Simulation summary

crystal, symmetry, case, method, remark, result
insertion reaction SiH2I2 + SiF2 → SiH2ISiF2I in the gas phase, -, -, PBE0-D3(BJ)//ωB97X-D3(BJ), the same calculation in ωB97M-V missed its lab check on activation energies, 298 K activation enthalpy for the singlet channel measured from the separated-reactant asymptote 28.6 kJ mol⁻¹
"La-substituted Pbca Hf0.5Zr0.5O2 (antipolar orthorhombic), La/(all cations) = 12.5%, compensating O vacancy site fraction = 3.12%", -, "epitaxial constraint: polar phase (001), biaxial strain -2%, orientation of lowest energy for this phase, 1 SQS, Hf14Zr14La4O62", r2SCAN+rVV10, -, "V/N_cation 34.48 Å3; average in-plane stress (positive = tensile, negative = compressive) -1.4 GPa"
reaction Al(N(CH3)2)2I* → Al(N(CH3)2)I* + N(CH3)2* on Al/Cu-terminated θ-CuAl2(101), -, -, harmonic transition-state theory on RPBE//rev-vdW-DF2, -, "log10 kf(200 °C) in s⁻¹ 8.8; log10 kf(300 °C) in s⁻¹ 9.7; log10 kf(400 °C) in s⁻¹ 10.4; log10 of the reverse rate constant in s⁻¹ at 300 °C, per site at unit coverages 8.0; log10 of the probability of reaction per surface impingement from the gas at 300 °C -3.2"
elementary step *N2H4 → 2 *NH2 on Mo(110) in the presence of 12.5 preadsorbed CO species per nm², -, 1.12 nm² surface supercell, harmonic transition-state theory on rev-vdW-DF2, this method missed its lab check on clean surfaces' barriers; any barrier to entering the layer is left out, "log10(reaction probability per collision from the gas) at 300 °C, site blocking by the layer ignored -1.9"
monoclinic ZrO2, P21/c, "Ga on Zr's site next to Ti on Zr's site, charge 0, spin 1/2, about C1 symmetry, nucleus: Ti with 7 O at 1.85 to 2.48 Å, part of the defect, 1.96 Å from the atom with the most spin", hybrid DFT (HSE06), "transition-metal guests' couplings missed their lab check; a lower, rearranged state exists; the orbital term is left out, and may be large", "axial component of the ⁴⁷Ti hyperfine tensor, (A∥ − a_iso)/2 0.21 MHz"
Ge(100)-2×1 with both atoms of every dimer capped by a single H, -, "reaction Ge-H* + Hf(NEtMe)4 → Ge-NEtMe* + HfH(NEtMe)3 (ligand's swap with surface hydrogen), surface cell area 1.28 nm²", ωB97M-V//r2SCAN+rVV10, not checked against measurements, "precursor-state adsorption energy before reaction (negative = bound) -1.02 eV; energy change on going from the separated reactants to the separated products 0.72 eV; pre-desorption reaction energy, from separated reactants to adsorbed products -0.47 eV; energy required to desorb the gaseous product 1.18 eV"
an interstitial O2 molecule in amorphous In-Ga-Zn oxide (In:Ga:Zn = 1:1:2), -, "at a site beside a void where it rests at charge 0 as a triplet O2 molecule, with O bonded to no metal, and O bonded to no metal", hybrid DFT (HSE06), "a learned potential made the glass; not checked against measurements, and a related check on crystals missed; one site in one model; includes a lasting rearrangement of the glass", effective correlation energy U_eff 0.15 eV
PbF2 in its bulk form, Fm-3m, etch reaction PbF2(s) + HCl(g) → PbFCl(g) + HF(g), r2SCAN+rVV10, -, net reaction energy per atom removed 2.19 eV